Simulation summary

When the Fe–N complex (Fe(Ga)–Nᵢ) in GaN (charge +1, spin 5/2, about C1 symmetry, nucleus: Ga with 4 N at 1.93 to 1.96 Å, 3.17 Å from the atom with the most spin) is calculated with PBEsol on HSE06 geometries (remark: a state with opposed spins is lower; not HSE06's ground state), the ⁶⁹Ga quadrupole coupling constant is 4.25 MHz and the N↑ − N↓ in the atom's Voronoi cell is 0.011 electrons.